| Compound | Symmetry | System | Method | Remark | Result |
|---|---|---|---|---|---|
| Cd₅HgS₃Te₃ | P3m1, #156 | +2% (11-20) biaxial strain, out-of-plane dimension fixed | r2SCAN meta-GGA | - | energy relative to the unstrained cell 6.789 meV/atom; mean in-plane stress, positive in tension 1.941 GPa |
| LiAg | P3m1 | +2% uniaxial strain along [11-20] | PET-OMat-S (machine-learned potential) | - | energy relative to the unstrained cell 0.515 meV/atom; uniaxial stress, positive in tension 0.582 GPa |
| Sn4Ge7Si | P3m1 | +1.6% biaxial strain in the (0001) plane, other dimensions held | GFN1-xTB (tight binding) | - | energy relative to the unstrained cell 5.480 meV/atom; mean in-plane stress, positive in tension 1.947 GPa |
| Sr₂TiMnO₆ | P4/mmm, #123 | +1.6% biaxial strain parallel to (001) | SevenNet-l3i5 (machine-learned potential) | not the ground state | energy relative to the unstrained cell 4.795 meV/atom; mean in-plane stress, positive in tension 3.975 GPa |
| 3C-SiC | F-43m, #216 | uniaxial strain ε = +1.2% along [001] | RPBE | - | energy relative to the unstrained cell 1.484 meV/atom; uniaxial stress, positive in tension 3.865 GPa |
| HfSn₂Te₃S₂Se | - | 2D slab, +1% in-plane biaxial strain | PET-MAD-S 1.6 (machine-learned potential) | - | energy relative to the unstrained cell 1.821 meV/atom; mean in-plane stress, positive in tension 0.650 N/m |
| YSc₂N₃ | C2/m, #12 | +1% biaxial strain parallel to (100) | DFT (PBE) | - | energy relative to the unstrained cell 2.970 meV/atom; mean in-plane stress, positive in tension 4.047 GPa |
| GaAlO₃ | Cm, #8 | -1.5% biaxial strain parallel to (100) | PET-OMat-S+D3(BJ) (machine-learned potential) | - | energy relative to the unstrained cell 4.052 meV/atom; mean in-plane stress, positive in tension -4.330 GPa |
| Sc₃In₂AlN₆ | C2/m, #12 | +3% (001) biaxial strain, out-of-plane dimension fixed | PET-OMat-S (machine-learned potential) | - | energy relative to the unstrained cell 26.98 meV/atom; mean in-plane stress, positive in tension 11.56 GPa |
| Au₂Cu₂In₃Sn | Pmm2, #25 | +1% (001) biaxial strain, out-of-plane dimension fixed | SevenNet-0 (machine-learned potential) | - | energy relative to the unstrained cell 1.592 meV/atom; mean in-plane stress, positive in tension 1.226 GPa |
| chalcopyrite CuAlTe₂ | - | uniaxial strain ε = -2.4% along [110] | DFT (PBE) | - | energy relative to the unstrained cell 3.484 meV/atom; uniaxial stress, positive in tension -1.639 GPa |
| Ga₂TeSe | P6₃mc, #186 | -3% biaxial strain parallel to (0001) | PBE+D3(BJ) | - | energy relative to the unstrained cell 16.05 meV/atom; mean in-plane stress, positive in tension -3.224 GPa |
| Ti₄NbN₅ | I4/m, #87 | -1.5% biaxial strain parallel to (001) | GFN1-xTB (tight binding) | - | energy relative to the unstrained cell 5.282 meV/atom; mean in-plane stress, positive in tension -7.329 GPa |
| SnSi₄C₅ | P3m1, #156 | uniaxial strain ε = +1% along [0001] | DFT (PBE) | - | energy relative to the unstrained cell 1.606 meV/atom; uniaxial stress, positive in tension 4.483 GPa |
| K₃Ta₂NbO₉ | P4/mmm, #123 | applied [100]–[001] shear of +6.75% | DFT (PBEsol) | - | energy relative to the unstrained cell 17.71 meV/atom; shear stress 6.668 GPa |
| MgCoNi₂C | P4/mmm, #123 | applied [100]–[001] shear of +4.5% | SevenNet-0 (machine-learned potential) | - | energy relative to the unstrained cell 1.557 meV/atom; shear stress 1.021 GPa |